{"compound": "AgInAsCl", "space_group": "No. 156", "method": "r²SCAN", "formation energy [eV/atom]": -0.48}